First-principles data

orthorhombic HgCdAs4 [F222] was studied in hybrid DFT (HSE06) (remark: doubtful: it includes the strain energy of another functional's geometry), where its ΔE_mix vs. I4122 CdAs2 and I4122 HgAs2 equals 4.135 meV/atom. Within vdW-DF3-opt2, CdHg3As8 [C222] (remark: doubtful: it includes the strain energy of another functional's geometry) is found to have a ΔE_mix vs. I4122 CdAs2 and I4122 HgAs2 of 3.356 meV/atom.